Simulation summary

The neutral V_Cd defect in Cm3CdO4 (R-3m, rhombohedral) (cell size N_atoms = 32) was studied in DFT-r2SCAN, where its net magnetic moment of the simulation cell (spin only) equals 0.361 μ_B and its largest on-site spin moment equals 6.602 μ_B.

Within TASK, the Ge_N defect (next to 3 Al and 1 In) in ordered In0.2Al0.8N (I-4, tetragonal) (site fraction 1/20) is found to have a net magnetic moment of the simulation cell (spin only) of 1 μ_B and a largest on-site spin moment of 0.327 μ_B.